crystal; system; method; remark; result
the aqueous cleavage of the Sn-O bond of Sn(OH)3-OIn(OH)2(H2O) (a cluster model of an oxide of In, Ga, Zn or Sn, such as IGZO or ITO) by oxalic acid; 3 further explicit waters, etchant at 1 mol/L, a path on which the metal first binds the new group; ωB97M-V/C-PCM//B3LYP-D4; "this method missed its lab check; includes the metal's uptake of water; the metal may hold too few waters; forms with a further bridge, which can be much lower, were left out"; "Gibbs energy of the reactant complex relative to the separated reactants (25 °C) 1.9 kJ/mol; Gibbs energy of the intermediate relative to the separated reactants (with the bond whole and a new group other than water on the metal, 25 °C) -63.9 kJ/mol; Gibbs energy of the second transition state relative to the separated reactants (Sn-O breaks, 25 °C) 11.0 kJ/mol; Gibbs energy of the product complex relative to the separated reactants (25 °C) -2.0 kJ/mol"
cleavage of the Si-O bond in the hydrogen silsesquioxane model cluster SiH2(OH)-OSiH3 by aqueous OH⁻; associative attack at 1 molar etchant, with 3 more water molecules included explicitly; PBE0-D3(BJ)/SMD//B3LYP-D4; this method missed its lab check; "Gibbs energy of the reactant complex relative to the separated reactants (25 °C) -15.2 kJ/mol; Gibbs energy of the first transition state relative to the separated reactants (Si-O forms and 2 H transfers, 25 °C) 33.5 kJ/mol; Gibbs energy of the intermediate relative to the separated reactants (adduct, 25 °C) 10.0 kJ/mol; Gibbs energy of the second transition state relative to the separated reactants (Si-O breaks, 25 °C) 20.0 kJ/mol; Gibbs energy of the product complex relative to the separated reactants (25 °C) -18.0 kJ/mol"
Si–Ge bond oxidation by aqueous H2O2/HF in the Si(GeH3)(OH)2-GeH3 cluster model of SiGe; +3 explicit H2O, [preassociated etchant] = 1 M, stepwise oxidation; PBE0-D3(BJ)/SMD//B3LYP-D4; this method missed its lab check; "Gibbs energy of the reactant complex relative to the separated reactants (25 °C) 5.9 kJ/mol; Gibbs energy of the first transition state relative to the separated reactants (Si-O forms and 3 H transfers, 25 °C) 77.9 kJ/mol; Gibbs energy of the intermediate relative to the separated reactants (adduct, 25 °C) 56.0 kJ/mol; Gibbs energy of the second transition state relative to the separated reactants (Ge-O forms, Si-Ge breaks, O-O breaks and H transfer, 25 °C) 74.8 kJ/mol; Gibbs energy of the product complex relative to the separated reactants (25 °C) -447.2 kJ/mol"
aqueous cleavage of the Si-N bond of Si(OH)2-NH in the ring Si(OH)2NH(SiH2NH)2 (a cluster model of silicon nitride) by F⁻; associative attack at 1 molar etchant, with 3 more water molecules included explicitly; ωB97M-V/SMD//B3LYP-D4; this method missed its lab check; "Gibbs energy of the reactant complex relative to the separated reactants (25 °C) 24.9 kJ/mol; Gibbs energy of the first transition state relative to the separated reactants (Si-F forms, 25 °C) 41.5 kJ/mol; Gibbs energy of the first intermediate relative to the separated reactants (adduct, 25 °C) 41.3 kJ/mol; Gibbs energy of the second transition state relative to the separated reactants (H transfer, 25 °C) 68.6 kJ/mol; Gibbs energy of the second intermediate relative to the separated reactants (adduct, 25 °C) 61.3 kJ/mol; Gibbs energy of the product complex relative to the separated reactants (25 °C) -9.4 kJ/mol"
Si–H bond cleavage by aqueous NH3 in Si(OSiH3)3-H (a cluster model of the native oxide on Si); associative attack at 1 molar etchant, with 3 more water molecules included explicitly; ωB97M-V/C-PCM//B3LYP-D4; this method missed its lab check; "Gibbs energy of the reactant complex relative to the separated reactants (25 °C) 42.4 kJ/mol; Gibbs energy of the first transition state relative to the separated reactants (Si-N forms and Si-O forms, 25 °C) 86.0 kJ/mol; Gibbs energy of the intermediate relative to the separated reactants (adduct, 25 °C) 73.7 kJ/mol; Gibbs energy of the second transition state relative to the separated reactants (Si-H breaks and 3 H transfers, 25 °C) 140.4 kJ/mol; Gibbs energy of the product complex relative to the separated reactants (25 °C) -35.8 kJ/mol"
aqueous-phase HOCl oxidation of the SiH(SiH3)2-SiH3 cluster model of Si at its Si-Si bond; 3 additional explicit water molecules, 1 M etchant, single-step oxidation; ωB97M-V/C-PCM//B3LYP-D4; this method missed its lab check; "Gibbs energy of the reactant complex relative to the separated reactants (25 °C) 32.6 kJ/mol; Gibbs energy of the transition state relative to the separated reactants (2 Si-O bonds form, Si-Si breaks and O-Cl breaks, 25 °C) 119.3 kJ/mol; Gibbs energy of the product complex relative to the separated reactants (25 °C) -378.0 kJ/mol"
aqueous cleavage of the B-O bond of B(OH)2-OSi(OH)3 (a cluster model of borosilicate glass) by F⁻ with NH4⁺; 3 extra explicit H2O, [preassociated etchant] = 1 M, associative mechanism; ωB97M-V/SMD//B3LYP-D4; this method missed its lab check; "Gibbs energy of the reactant complex relative to the separated reactants (25 °C) 5.9 kJ/mol; Gibbs energy of the first transition state relative to the separated reactants (B-F forms, 25 °C) 33.6 kJ/mol; Gibbs energy of the intermediate relative to the separated reactants (adduct, 25 °C) -0.7 kJ/mol; Gibbs energy of the second transition state relative to the separated reactants (B-O breaks, 25 °C) 57.3 kJ/mol; Gibbs energy of the product complex relative to the separated reactants (25 °C) 6.5 kJ/mol"
breaking of the Si-O bond in a cluster model of SiO2, SiF3-OSiH3, by H3PO4 with H3O⁺ participation in the aqueous phase; 3 extra explicit H2O, [preassociated etchant] = 1 M, associative mechanism; ωB97M-V/C-PCM//B3LYP-D4; this method missed its lab check; "Gibbs energy of the reactant complex relative to the separated reactants (25 °C) 31.0 kJ/mol; Gibbs energy of the first transition state relative to the separated reactants (Si-O forms, 25 °C) 42.9 kJ/mol; Gibbs energy of the first intermediate relative to the separated reactants (adduct, 25 °C) 28.9 kJ/mol; Gibbs energy of the second transition state relative to the separated reactants (H transfer, 25 °C) 47.3 kJ/mol; Gibbs energy of the second intermediate relative to the separated reactants (adduct, 25 °C) 39.4 kJ/mol; Gibbs energy of the product complex relative to the separated reactants (25 °C) 37.0 kJ/mol"
the aqueous cleavage of the Si-N bond of Si(OPO(OH)2)(OH)2-NHSiH3 (a cluster model of nitride in phosphoric acid) by F⁻; 3 further explicit waters, etchant at 1 mol/L, associative path; LC-ωPBE-D3(BJ)/SMD//B3LYP-D4; this method missed its lab check; "Gibbs energy of the reactant complex relative to the separated reactants (25 °C) -29.6 kJ/mol; Gibbs energy of the first transition state relative to the separated reactants (Si-F forms and H transfer, 25 °C) 2.3 kJ/mol; Gibbs energy of the first intermediate relative to the separated reactants (adduct, 25 °C) -33.9 kJ/mol; Gibbs energy of the second transition state relative to the separated reactants (2 H transfers, 25 °C) -0.9 kJ/mol; Gibbs energy of the second intermediate relative to the separated reactants (adduct, 25 °C) -37.7 kJ/mol; Gibbs energy of the third transition state relative to the separated reactants (Si-N breaks, 25 °C) -22.0 kJ/mol"
the aqueous oxidation of the Ge-Si bond of GeH3-SiH3 (a cluster model of SiGe) by H2O2; 3 further explicit waters, etchant at 1 mol/L, multistep oxidation; PBE0-D3(BJ)/SMD//B3LYP-D4; this method missed its lab check; "Gibbs energy of the reactant complex relative to the separated reactants (25 °C) 25.3 kJ/mol; Gibbs energy of the intermediate relative to the separated reactants (with the bond whole, 25 °C) 97.1 kJ/mol; Gibbs energy of the second transition state relative to the separated reactants (Ge-O forms, Ge-Si breaks, O-O breaks and H transfer, 25 °C) 121.7 kJ/mol; Gibbs energy of the product complex relative to the separated reactants (25 °C) -385.4 kJ/mol"
oxidation of the Si-Ge bond in the SiGe cluster model SiH(GeH3)2-GeH3 by aqueous peracetic acid; multistep oxidation in 1 M etchant with 3 extra explicit solvent waters; ωB97M-V/C-PCM//B3LYP-D4; this method missed its lab check; "Gibbs energy of the reactant complex relative to the separated reactants (25 °C) 35.2 kJ/mol; Gibbs energy of the first transition state relative to the separated reactants (Si-O forms and 2 H transfers, 25 °C) 104.0 kJ/mol; Gibbs energy of the intermediate relative to the separated reactants (adduct, 25 °C) 102.4 kJ/mol; Gibbs energy of the second transition state relative to the separated reactants (Ge-O forms, Si-Ge breaks, O-O breaks and 2 H transfers, 25 °C) 131.5 kJ/mol; Gibbs energy of the product complex relative to the separated reactants (25 °C) -375.1 kJ/mol"
Si–O bond cleavage by H3PO4 in the low-k organosilicate cluster model Si(CH3)2(OH)-OSi(OH)3 in aqueous solution; 3 additional explicit water molecules, 1 M etchant, direct pathway without adduct formation; ωB97M-V/SMD//B3LYP-D4; "this method missed its lab check; a structure keeps a stray imaginary mode"; Gibbs energy of the reactant complex relative to the separated reactants (25 °C) 6.7 kJ/mol